Calculated properties

1. Cr₂AlB₂ MAB phase, under +1% of biaxial strain in the (100) plane (on the ordered crystal's own axes): PBE mean density of states in a window of roughly ±0.4 eV centred on E_F 0.512 states/eV per atom
2. monoclinic BaPCl (space group No. 9), (010) facet, 4.7 Å film: LAK ionization potential (IP) 3.9 eV
3. NaH (space group Fm-3m), (001) surface, 21.6 Å film: r2SCAN (remark: doubtful: it includes the strain energy of another functional's geometry) specific surface energy 0.2 J m⁻²
4. beta-tungsten silicide, (0001) facet, 6.6 Å film: PBEsol WF 4.4 eV; vs lab value: WSi2 (I4/mmm): work function = 4.62 eV
5. HfNi2Si2 (space group I4/mmm), (100) surface, 5.6 Å film: PBEsol mean density of states in a window of roughly ±0.2 eV centred on E_F 0.748 states/eV per atom
6. monoclinic InGa₃Se₄ (space group No. 11), free-standing 2D crystal, 3 layers: r2SCAN+D3(BJ) (remark: doubtful) E_vac − E_CBM 4.0 eV
7. rhombohedral InBNAs (space group No. 160), (112̄0) facet, 3.5 Å film: PBEsol specific surface energy 0.7 J m⁻²
8. L12 PdNi3 (space group Pm-3m), (111) surface, 4.2 Å film: PBE WF 5.0 eV